First-principles data

With LAK on r²SCAN geometries, we obtain for an O atom (bonded to 1 In, 1 Ga and 2 Zn; 3.71 Å from the defect) at an O vacancy holding one H (charge -1; as H on metal; the missing O was bonded to 1 In, 1 Ga and 2 Zn; nearest metals Zn at 1.6 Å, Zn at 1.9 Å, Ga at 2.2 Å, In at 2.6 Å and Ga at 3.0 Å) in amorphous phase of InGaZnO4 (3 K/ps quench) (remark: such values missed their lab check; a learned potential made the glass; metals trap two of the electrons, and in HSE06 such forms are almost never as stable as charge +1) a C_Q (e²qQ/h) of ¹⁷O of -3.79 MHz.